a mean-field microkinetic model on optB88-vdW//rev-vdW-DF2 (worse than guessing on published processes) run on thermal ALD of Ir on Ir(111) from Ir(CH2CHCH2)(CO)3, then H2O, doses: 10 Pa for 2 s then 100 Pa for 10 s, with 5 s purges (remark: this model missed its lab check; the model has no sink for the precursor's carbon, so any that stays limits growth; no growth of Ir, with solid C favoured; that may be false, as this functional puts deposition too far uphill; not yet steady; a gap in growth may be false, as a full layer can jam in the model) finished: net growth per cycle (GPC) of Ir at 100 °C = 0.024 atoms/nm²